RbNbF₆ (R3̄, rhombohedral)
functional: DD-r²SCANH with spin-orbit coupling
excess of the least direct gap over the band gap by DD-r2SCANH: 0.02 eV

RbScSiO₄ (I4̄, tetragonal)
functional: DD-r²SCANH with spin-orbit coupling
excess of the least direct gap over the band gap by DD-r2SCANH: 0.00 eV

CsCuTe (Cmcm)
functional: DD-r²SCANH with spin-orbit coupling
excess of the least direct gap over the band gap by DD-r2SCANH: 0.10 eV

PaO₂Cl (P6₃/mmc, hexagonal)
functional: DD-r²SCANH with spin-orbit coupling
excess of the least direct gap over the band gap by DD-r2SCANH: 0.19 eV

chalcopyrite LiAlTe₂
functional: DD-r²SCANH with spin-orbit coupling
excess of the least direct gap over the band gap by DD-r2SCANH: 0.00 eV

CaLaH₅ (P4/mmm, tetragonal)
functional: DD-r²SCANH with spin-orbit coupling
excess of the least direct gap over the band gap by DD-r2SCANH: 1.29 eV

PbHfCl₆ (P3̄1c, trigonal)
functional: DD-r²SCANH with spin-orbit coupling
excess of the least direct gap over the band gap by DD-r2SCANH: 0.21 eV

IrSCl₃ (C2, monoclinic)
functional: DD-r²SCANH with spin-orbit coupling
excess of the least direct gap over the band gap by DD-r2SCANH: 0.08 eV

Ca3SbN (Pm-3m)
functional: DD-r²SCANH with spin-orbit coupling
excess of the least direct gap over the band gap by DD-r2SCANH: 0.00 eV

Ag5SbS4 (Cmc21)
functional: DD-r²SCANH with spin-orbit coupling
excess of the least direct gap over the band gap by DD-r2SCANH: 0.01 eV

LiSiBO₄ (I4̄, tetragonal)
functional: DD-r²SCANH
excess of the least direct gap over the band gap by DD-r2SCANH: 0.52 eV

CuZn₂AlTe₄ (I4̄2m, tetragonal)
functional: DD-r²SCANH with spin-orbit coupling
excess of the least direct gap over the band gap by DD-r2SCANH: 0.00 eV

Sr2ScO3Cl (P4/nmm)
functional: DD-r²SCANH with spin-orbit coupling
excess of the least direct gap over the band gap by DD-r2SCANH: 0.30 eV

AgBiS₂ (Fd3̄m, cubic)
functional: DD-r²SCANH with spin-orbit coupling
excess of the least direct gap over the band gap by DD-r2SCANH: 0.64 eV

baddeleyite-type NbON (P2₁/c, monoclinic)
functional: DD-r²SCANH with spin-orbit coupling
excess of the least direct gap over the band gap by DD-r2SCANH: 0.13 eV

RbCa2BrCl4 (I4/mcm)
functional: DD-r²SCANH with spin-orbit coupling
excess of the least direct gap over the band gap by DD-r2SCANH: 0.00 eV

SrCuScS3 (Cmcm)
functional: DD-r²SCANH with spin-orbit coupling
excess of the least direct gap over the band gap by DD-r2SCANH: 0.23 eV

CsNaCdO2 (C2/m)
functional: DD-r²SCANH with spin-orbit coupling
excess of the least direct gap over the band gap by DD-r2SCANH: 0.05 eV

ThGeO4 (I41/a)
functional: DD-r²SCANH with spin-orbit coupling
excess of the least direct gap over the band gap by DD-r2SCANH: 0.00 eV

SiPO₃N (R3, rhombohedral)
functional: DD-r²SCANH
excess of the least direct gap over the band gap by DD-r2SCANH: 0.03 eV

Cs₂NaBiBr₆ (Fm3̄m, cubic)
functional: DD-r²SCANH with spin-orbit coupling
excess of the least direct gap over the band gap by DD-r2SCANH: 0.31 eV

Li₄ScSbO₆ (C2, monoclinic)
functional: DD-r²SCANH with spin-orbit coupling
excess of the least direct gap over the band gap by DD-r2SCANH: 0.16 eV

SrBeSiO₄ (P6₃, hexagonal)
functional: DD-r²SCANH with spin-orbit coupling
excess of the least direct gap over the band gap by DD-r2SCANH: 0.00 eV

PbHgF₃ (Cmce, orthorhombic)
functional: DD-r²SCANH with spin-orbit coupling
excess of the least direct gap over the band gap by DD-r2SCANH: 0.65 eV